ZnF<sub>2</sub>(110) plus one ZnF<sub>2</sub> unit, ligand transfer F* + Sn(acac)2 → acac* + SnF(acac), which hands acac to the added Zn atom (originally bonded to 5 F), A = 1.65 nm² per surface cell by HSE06-D3(BJ)//r²SCAN+rVV10 (remark: not checked against measurements) => energy of the deepest minimum found relative to the separated reactants -2.96 eV, ΔE<sub>rxn</sub> from the most strongly bound state found to the separated products 1.79 eV
fluorinated wurtzite ZnO(10-10), with 11.9 F per nm², ligand transfer F* + Zn(acac)2 → acac* + ZnF(acac), which hands acac to a top Zn atom (originally bonded to 4 F and 1 O), 1.34 nm² cell by RPBE//r²SCAN+rVV10 (remark: not checked against measurements; the surface is metastable, as it has a lower form) => energy of the deepest minimum found relative to the separated reactants 1.28 eV, ΔE<sub>rxn</sub> from the most strongly bound state found to the separated products -0.15 eV
(010) surface of fluorinated β-Ga<sub>2</sub>O<sub>3</sub>, 11.6 F atoms/nm², ligand transfer F* + SnCl4 → Cl* + SnFCl3, which hands Cl to a top Ga atom (originally bonded to 3 F and 2 O), A = 1.37 nm² per surface cell by RPBE//r²SCAN+rVV10 (remark: not checked against measurements; the surface is metastable, as it has a lower form) => energy of the deepest minimum found relative to the separated reactants -0.09 eV, ΔE<sub>rxn</sub> from the most strongly bound state found to the separated products 0.17 eV
HfF4(100), ligand transfer F* + CCl4 → Cl* + CFCl3, which hands Cl to a top Hf atom (originally bonded to 6 F), 1.52 nm² cell by rev-vdW-DF2//r²SCAN+rVV10 (remark: not checked against measurements) => energy of the deepest minimum found relative to the separated reactants -0.27 eV, ΔE<sub>rxn</sub> from the most strongly bound state found to the separated products 0.35 eV